Calculations on Al<sub>4</sub>HfZrC<sub>5</sub> in R3m with PET-OMAD-S (machine-learned potential) yield a formation energy from the elements of -0.41 eV per atom.

With PET-OMat-S (machine-learned potential), we obtain for Ca<sub>3</sub>Ag<sub>3</sub>P<sub>2</sub>As in P-6 a formation energy from the elements of -0.76 eV per atom.

Calculations on EuSrS<sub>2</sub> in P4/mmm with PBE yield a formation energy from the elements of -2.16 eV per atom.

With PBEsol, we obtain for NiPdSi2 in P21/m (remark: doubtful: it includes the strain energy of another functional's geometry) a formation energy from the elements of -0.57 eV per atom.

Calculations on NbMo in Pm-3m with AM05 yield a formation energy from the elements of -0.13 eV per atom.

With PET-OMat-S (machine-learned potential), we obtain for SnPb<sub>2</sub>SeTe<sub>2</sub> in P-3m1 a formation energy from the elements of -0.42 eV per atom.

With MACE-MPA-0 (machine-learned potential), we obtain for Sc<sub>3</sub>GaAs<sub>4</sub> in P3m1 (remark: doubtful) a formation energy from the elements of -0.82 eV per atom.

Calculations on a sheet of PbIn2Te4 with PET-OMat-S (machine-learned potential) yield a formation energy from the elements of -0.29 eV per atom.